HSE06 hybrid DFT run on monoclinic zirconia in No. 14, Mg substitutional on Zr complexed with a Ge substitutional on Zr, charge -1, spin 1/2, about C1 symmetry, nucleus: Zr with 7 O at 2.05 to 2.31 Å, 3.64 Å from the atom with the most spin (remark: this charge is never the stable one; the isotropic part is numerically unsure by about 3 MHz; the isotropic part lacks core polarization) finished: isotropic ⁹¹Zr hyperfine coupling a = 2.55 MHz
PBEsol on HSE06 geometries run on HfZrO4 (HZO) in No. 7, Ti substitutional on Hf complexed with a F substitutional on O, polar orthorhombic phase, Hf and Zr in alternate (001) planes, charge 0, spin 1/2, on the O site with 2 Hf and 1 Zr at a mean 2.11 Å, about C1 symmetry, nucleus: Zr with 7 O at 2.04 to 2.25 Å, 3.35 Å from the atom with the most spin (remark: hardly checked against measurements for such a metal; the isotropic part is numerically unsure by about 3 MHz; the isotropic part lacks core polarization) finished: isotropic ⁹¹Zr hyperfine coupling a = -8.30 MHz